* InNbO4 (P2/c), Mo substituting for Nb, 1 in 4: PBEsol (remark: doubtful: differences from other cells or methods may come from unequal k-meshes, smearings or other settings) largest atomic spin magnetic moment 0.466 μB
* tetragonal Mg2VNi9 (P4/mmm): r²SCAN+rVV10 largest atomic spin magnetic moment 0.571 μB
* tetragonal Ti3V3C5N (P4/mmm): HSE06 largest atomic spin magnetic moment 1.238 μB
* CrAsTe (P213), (001) surface, 12.5 Å film: TASK largest atomic spin magnetic moment 3.546 μB
* rhombohedral Zn17BS18 (R3m): r²SCAN-L (remark: doubtful: the moment doesn't fit the electron count, so bands are partly filled on this k-mesh) largest atomic spin magnetic moment 0.090 μB
* AgSnMnTe3, (001) film, about 9 Å thick (on the ordered crystal's own axes), with S for the outermost Te: LDA largest atomic spin magnetic moment 4.192 μB
* monoclinic VPt3S3Se5 (Cm), atomically thin sheet, 1L: GAM largest atomic spin magnetic moment 1.461 μB
* RuAgBi2O6 (R3): BLYP+U largest atomic spin magnetic moment 0.647 μB
* rhombohedral RuTlF6(11-20) surface (R-3m), slab thickness = 15.5 Å: HSE06 largest atomic spin magnetic moment 1.887 μB
* CoOsF6 (R-3): r²SCAN+rVV10 largest atomic spin magnetic moment 2.709 μB
* monoclinic Ca2ScMoO6 (C2/m): HISS largest atomic spin magnetic moment 0.628 μB
* KMnF3, (100) film, about 9 Å thick, with H for the outermost F: r2SCAN largest atomic spin magnetic moment 4.413 μB
* monoclinic Na2AcYS4 (P2/m), As_S (next to 2 Ac, 3 Na and 1 Y), substitution level 1/16: r²SCAN+D3(BJ)-ATM (remark: doubtful: differences from other cells or methods may come from unequal k-meshes, smearings or other settings) largest atomic spin magnetic moment 0.559 μB
* rhombohedral CrI3 (R-3), atomically thin sheet, 2L: vdW-DF2 largest atomic spin magnetic moment 3.072 μB
* rhombohedral Ga6AlSb7 (R3), V_Sb⁰ (site 3 of 3), supercell of 28 atoms: LAK largest atomic spin magnetic moment 0.119 μB
* rhombohedral VMoF6(10-10) surface (R-3), slab thickness = 7.4 Å: HISS largest atomic spin magnetic moment 2.021 μB